{"formula": "KNaMgF4 (potassium sodium magnesium fluoride)", "sg": "I4mm", "case": "-3.6% biaxial strain in the (001) plane, other dimensions held", "xc": "PBEsol", "avg. NN distance rNN [Å]": 2.066, "d_min(K–first shell) [Å]": 2.405, "longest K bond length in the first coordination shell [Å]": 2.702}
{"formula": "ScSbSeTe2", "case": "sheet, -1% uniaxial strain along a shortest lattice vector", "xc": "PBE", "avg. NN distance rNN [Å]": 2.902, "thickness d from the bottommost to the topmost atom [Å]": 6.920, "d_min(Sb–first shell) [Å]": 2.959, "longest Sb bond length in the first coordination shell [Å]": 3.068, "in-plane lateral strain [%]": 0.241}
{"formula": "Al2ScB3N6", "sg": "Amm2", "case": "on the lattice of GaAl2B3N6", "xc": "PBE+D3(BJ)", "avg. NN distance rNN [Å]": 1.569, "mean Sc-site bond distance (CN = 3) [Å]": 1.850}
{"formula": "ZrMoN2 (zirconium molybdenum nitride)", "sg": "P-3m1", "case": "+2% uniaxial strain along [0001], other dimensions held", "xc": "PBEsol", "avg. NN distance rNN [Å]": 2.223, "d_min(Zr–first shell) [Å]": 2.314, "longest Zr bond length in the first coordination shell [Å]": 2.314}
{"formula": "CuGa5S8 (copper gallium sulfide)", "sg": "P-42m", "case": "on the lattice of CuGa5Se8", "xc": "PBEsol", "avg. NN distance rNN [Å]": 2.334, "mean S-site bond distance (CN = 3) [Å]": 2.361}
{"formula": "Ga2Ag2Se3Te", "sg": "P3m1", "case": "on the lattice of In2Ga2Se3Te", "xc": "PBE+D3(BJ)", "avg. NN distance rNN [Å]": 2.538, "mean Ag-site bond distance (CN = 4) [Å]": 2.511}
{"formula": "HfTaMoC3", "sg": "P3m1", "case": "+4.5% shear strain between [1-100] and [11-20]", "xc": "r²SCAN", "avg. NN distance rNN [Å]": 2.197, "d_min(Hf–first shell) [Å]": 2.234, "longest Hf bond length in the first coordination shell [Å]": 2.329}
{"formula": "intermetallic NbMo2", "sg": "Fmmm", "case": "on the lattice of WMo2", "xc": "PBEsol", "avg. NN distance rNN [Å]": 2.681, "mean Nb-site bond distance (CN = 8) [Å]": 2.734}
{"formula": "WVS2Se2", "case": "two-dimensional structure, on the lattice of NbWS2Se2", "xc": "PBE", "avg. NN distance rNN [Å]": 2.447, "thickness d from the bottommost to the topmost atom [Å]": 3.216, "mean V-site bond distance (CN = 6) [Å]": 2.446}
{"formula": "GaInNAs", "sg": "R3m", "case": "+3% shear strain between [0001] and [1-100]", "xc": "PBE", "avg. NN distance rNN [Å]": 2.156, "d_min(N–first shell) [Å]": 1.963, "longest N bond length in the first coordination shell [Å]": 1.963}
{"formula": "LuYAl2O6 (lutetium yttrium aluminum oxide)", "sg": "I-42m", "case": "on the lattice of LaYAl2O6", "xc": "PBEsol", "avg. NN distance rNN [Å]": 1.989, "mean Lu-site bond distance (CN = 12) [Å]": 2.654}
{"formula": "NbWHf2O8 (niobium tungsten hafnium oxide)", "sg": "Cm", "case": "on the lattice of NbWTi2O8", "xc": "r²SCAN", "avg. NN distance rNN [Å]": 1.958, "mean Hf-site bond distance (CN = 6) [Å]": 2.001}
{"formula": "MnNi2Ge2", "sg": "Cmcm", "case": "+3.6% shear strain between [010] and [100]", "xc": "PBE", "avg. NN distance rNN [Å]": 2.397, "d_min(Ni–first shell) [Å]": 2.339, "longest Ni bond length in the first coordination shell [Å]": 2.769}
{"formula": "Ga2In2Se3Te", "sg": "P3m1", "case": "+2.4% shear strain between [11-20] and [0001]", "xc": "PBE+D3(BJ)", "avg. NN distance rNN [Å]": 2.604, "d_min(Te–first shell) [Å]": 2.790, "longest Te bond length in the first coordination shell [Å]": 2.793}
{"formula": "β-tungsten diphosphide", "case": "+2.4% uniaxial strain along [100], other dimensions held", "xc": "LDA", "avg. NN distance rNN [Å]": 2.267, "d_min(W–first shell) [Å]": 2.479, "longest W bond length in the first coordination shell [Å]": 2.492}
{"formula": "Hf5CN4", "sg": "R-3m", "case": "+3% biaxial strain in the (0001) plane, other dimensions held", "xc": "PBEsol", "avg. NN distance rNN [Å]": 2.291, "d_min(N–first shell) [Å]": 2.285, "longest N bond length in the first coordination shell [Å]": 2.346}
{"formula": "BiSb3Te6", "case": "two-dimensional structure, +1.5% biaxial strain in its plane", "xc": "PBEsol", "avg. NN distance rNN [Å]": 3.015, "thickness d from the bottommost to the topmost atom [Å]": 7.286, "d_min(Sb–first shell) [Å]": 2.946, "longest Sb bond length in the first coordination shell [Å]": 3.194}
{"formula": "BiInPBr", "case": "two-dimensional structure", "xc": "PBEsol", "avg. NN distance rNN [Å]": 2.805, "thickness d from the bottommost to the topmost atom [Å]": 4.882, "lattice constant a [Å]": 4.006, "mean Br-site bond distance (CN = 3) [Å]": 2.884}
{"formula": "As4S3Te3", "case": "two-dimensional structure", "xc": "PBEsol", "avg. NN distance rNN [Å]": 2.574, "thickness d from the bottommost to the topmost atom [Å]": 7.151, "lattice constant a [Å]": 3.796, "unit-cell parameter b [Å]": 6.477, "mean As-site bond distance (CN = 6) [Å]": 2.732}
{"formula": "Pd2Ge", "sg": "P63/mmc", "case": "on the lattice of Pd2Si", "xc": "r²SCAN", "avg. NN distance rNN [Å]": 2.532, "mean Ge-site bond distance (CN = 3) [Å]": 2.403}
{"formula": "CoNi3Si8 (cobalt nickel silicide)", "sg": "C2/m", "case": "+2% biaxial strain in the (100) plane, other dimensions held", "xc": "PBEsol", "avg. NN distance rNN [Å]": 2.325, "d_min(Ni–first shell) [Å]": 2.318, "longest Ni bond length in the first coordination shell [Å]": 2.375}
{"formula": "ScYSi2O7", "sg": "C2", "case": "+2% uniaxial strain along [100], other dimensions held", "xc": "PBEsol", "avg. NN distance rNN [Å]": 1.738, "d_min(Sc–first shell) [Å]": 2.114, "longest Sc bond length in the first coordination shell [Å]": 2.144}
{"formula": "HfZrGe4Si2O16", "sg": "C2/m", "case": "-2.25% biaxial strain in the (001) plane, other dimensions held", "xc": "PBEsol", "avg. NN distance rNN [Å]": 1.846, "d_min(Ge–first shell) [Å]": 1.863, "longest Ge bond length in the first coordination shell [Å]": 1.890}
{"formula": "trilithium niobate", "sg": "Pnma", "case": "on the lattice of Li3VO4", "xc": "r²SCAN", "avg. NN distance rNN [Å]": 1.854, "mean Nb-site bond distance (CN = 4) [Å]": 1.846}